Calculated properties

We ran r²SCAN on Pd8AuZn2(100) (space group C2/m) (t_film = 13.1 Å) and found that its surface energy γ is 1.7 J/m².
When Au2Ag(100) (space group Pnma) (t_film = 11.6 Å) is calculated with WC (remark: doubtful: it includes the strain energy of another functional's geometry), the surface energy γ is 1.2 J/m².
When CdHg2Se2Te(100) (space group Cmc2_1) (t_film = 19.8 Å) is calculated with HSE06 (remark: doubtful: it includes the strain energy of another functional's geometry), the surface energy γ is 0.1 J/m².
When Hf2WSi2(100) (space group P4/mbm) (t_film = 13.2 Å) is calculated with r2SCAN+rVV10+SOC (remark: doubtful: it includes the strain energy of another functional's geometry), the surface energy γ is 3.0 J/m².
When Sc3Se2S2(110) (space group C2/m) (t_film = 7.0 Å) is calculated with WC (remark: doubtful: it includes the strain energy of another functional's geometry), the surface energy γ is 0.9 J/m².
When BaPt2Zn4(100) (space group P4_2/mnm) (t_film = 3.9 Å) is calculated with r2SCAN+D3(BJ), the surface energy γ is 1.4 J/m².
When CsBaIrH6(110) (space group F-43m) (t_film = 11.7 Å) is calculated with HSE06, the surface energy γ is 0.2 J/m².
When the (10-10) surface of CoNi2Zn (space group R-3m) (5.8 Å film) is calculated with PBEsol, the surface energy γ is 2.2 J/m².
We ran HSE06 on the (001) surface of FePd3Cu (space group Cmcm) (7.7 Å film) (remark: doubtful: it includes the strain energy of another functional's geometry) and found that its surface energy γ is 1.6 J/m².
We ran PET-OMat-S (machine-learned potential) on Ti4AlGeN2(11-20) (space group P-6m2) (t_film = 6.0 Å) and found that its surface energy γ is 2.0 J/m².
We ran vdW-DF on Lu2TiO5(001) (space group Cmcm) (t_film = 10.3 Å) (remark: doubtful: it includes the strain energy of another functional's geometry) and found that its surface energy γ is 1.4 J/m².
We ran LDA on Au3SnBi3(0001) (space group R-3) (t_film = 11.3 Å) (remark: doubtful: it includes the strain energy of another functional's geometry) and found that its surface energy γ is 0.5 J/m².
We ran HSE06 on SrPtAuSn2(100) (space group P4/nmm) (t_film = 4.7 Å) (remark: doubtful: it includes the strain energy of another functional's geometry) and found that its surface energy γ is 0.7 J/m².
When the (11-20) surface of Hf2CSn (space group R3m) (4.9 Å film) is calculated with SevenNet-0 (machine-learned potential), the surface energy γ is 1.8 J/m².
We ran HSE06 on ordered Mg0.4Cd0.6S(100) (space group I-4m2) (t_film = 8.2 Å) and found that its surface energy γ is 0.5 J/m².
We ran PBEsol+SOC on MgVO3(110) (space group Cmcm) (t_film = 9.3 Å) (remark: doubtful: it includes the strain energy of another functional's geometry) and found that its surface energy γ is 1.2 J/m².
When the (10-10) surface of GaBiTe2 (space group R-3m) (6.3 Å film) is calculated with PBEsol, the surface energy γ is 0.5 J/m².
When Sc4ZrZn(110) (space group P4/mmm) (t_film = 4.5 Å) is calculated with r²SCAN, the surface energy γ is 1.2 J/m².
When the (100) surface of Al2O3 (space group Cmc21) (9.7 Å film) is calculated with r²SCAN, the surface energy γ is 2.0 J/m². When Al2O3 (phase not stated) is measured, the mean surface energy is 0.905 J/m² (face).
We ran HSE06 on the (10-11) surface of Mo3N2 (space group R-3m) (7.3 Å film) (remark: doubtful: it includes the strain energy of another functional's geometry) and found that its surface energy γ is 2.8 J/m².
When the (110) surface of FePt8 (space group I4/mmm) (11.7 Å film) is calculated with MEAM (force field), the surface energy γ is 2.3 J/m².
When Y2PdGa(110) (space group Fm-3m) (t_film = 5.0 Å) is calculated with PBEsol, the surface energy γ is 1.1 J/m².
We ran r²SCAN on Sr2AlGeP(010) (space group P2_1/m) (t_film = 12.7 Å) and found that its surface energy γ is 0.9 J/m².
We ran r²SCAN on SrRh2Bi2(010) (space group P2_1/m) (t_film = 4.7 Å) and found that its surface energy γ is 0.5 J/m².